Computed values

Crystal & Space group & Case & Theory & Result & observed \\
\hline
orthorhombic Cd₂ZnSSe₂ & Cmc2₁, No. 36 & - & TASK & calculated smallest direct gap 2.455 eV & - \\
Ba2MoWO8 & I-4 & - & WC & calculated smallest direct gap 4.279 eV & - \\
tetragonal AgCd₂GaS₄ & I4̄2m, No. 121 & - & DFT-r2SCAN & calculated smallest direct gap 1.427 eV & AgCd2GaS4 (orthorhombic, Pmn21): optical gap = 2.15 eV (300 K) \\
Cu4CdHgSn2Se4Te4 & Amm2 & - & DFT-HSE06 & calculated smallest direct gap 0.298 eV & - \\
rhombohedral ordered Hf₀.₅Ti₀.₅NiSi & R3m, No. 160 & - & TM & calculated smallest direct gap 1.001 eV & - \\
triclinic C₈H₈O₂Te₂ & P1̄, No. 2 & (001) biaxial strain, ε = -1% & HSE06+D3 & calculated smallest direct gap 1.230 eV & - \\
orthorhombic C₁₄H₉I & Pnma, No. 62 & - & DD-RSH-CAM & calculated smallest direct gap 4.264 eV & - \\
hexagonal LiAgC₂ & P6̄m2, No. 187 & +3% equibiaxial strain in (0001), other strain components zero & DFT-PBEsol & calculated smallest direct gap 2.151 eV & - \\
tetragonal KMg₄PAs₂ & P4/mmm, No. 123 & under 1 GPa & DFT-HSE06 & calculated smallest direct gap 1.885 eV; harmonic average of the effective mass of holes over crystal directions 0.588 m0 & - \\
orthorhombic Cd₃GeS₃Te & Amm2, No. 38 & (001) biaxial strain, ε = -3% & DFT (LDA) & calculated smallest direct gap 1.257 eV & - \\
hexagonal AuRhSe₂ & P6₃/mmc, No. 194 & +4.5% [0001]/[112̄0] shear strain & mBEEF & calculated smallest direct gap 1.188 eV & - \\
monoclinic AsOF & P2₁, No. 4 & (010) biaxial strain, ε = -0.5% & HSE12 & calculated smallest direct gap 6.033 eV & - \\